Calculated properties

Formula	Case	Theory	Remark	Result
unsupported 10-cation-layer (111) slab cleaved from ferroelectric o-HfO₂ (Pca21)	P ∥ c, OH⁻(ads) on the P+ face and H⁺(ads) on the P− face, 1 of each per 45 Å² cell	r2SCAN+rVV10	not checked against measurements	surface stress along the cell's 7.11 Å edge (positive if tensile) 5.73 N/m; surface stress perpendicular to the cell's 7.11 Å edge (positive if tensile) 3.12 N/m; magnitude of the shear surface stress along the cell's 7.11 Å edge 0.08 N/m
phosphosilicate glass (PSG) with P:Si = 1:8 (Si₃₂P₄O₇₄ model)	reaction P=O + H2 → P(H)-OH of one molecule with one P=O bond, at one 1.45 Å bond picked for a low transition state, with the attacked P bonded to 4 O, and the double bond's O to 1 P, in the product	r2SCAN+rVV10	the glass is a bond-switching model	distance from the attacked P to the double bond's O 1.58 Å; distance from the attacked P to the molecule's attacking H 1.39 Å; distance from the molecule's attacking H to the transferred H 3.30 Å; distance from the double bond's O to the transferred H 0.99 Å